crystal  symmetry  system  functional  total (electronic + ionic) dielectric constant
KLi2PS4  I-42m  -  DFT (PBEsol)  7
Ca4GeS5  I4  at 2 gigapascals  DFT (PBEsol)  21